Ti2Mn2Ir2GaSi (C222), spins up-up-down by SOGGA11 -> magnetic moment 0.1 μ_B/atom
Pd2Co3In3 (P-62m) by PBEsol -> magnetic moment 0.5 μ_B/atom
TaFeRh6 (P4/mmm) by PBEsol+SOC -> magnetic moment 0.5 μ_B/atom
TaMn2In (P4/mmm), ferromagnetic (001) sheets with alternating magnetization by r2SCAN -> magnetic moment 0.1 μ_B/atom
TaMoCo4Al2 (P4/mmm), +1.5% (001) biaxial strain by PBEsol -> magnetic moment 0.6 μ_B/atom
Rb3CrTe4 (I-43m), -1.5% (001) biaxial strain by SOGGA -> magnetic moment 0.1 μ_B/atom
FeTeCl7 (P1), pressure: 8 GPa by r²SCAN0 -> magnetic moment 0.6 μ_B/atom
LiVBr4 (P2/m), 120° spiral magnetic order by rVV10 -> magnetic moment 0.0 μ_B/atom